First-principles data

[DFT-r2SCAN] Au4Ga [I-42m]: heat of formation = -0.01 eV per atom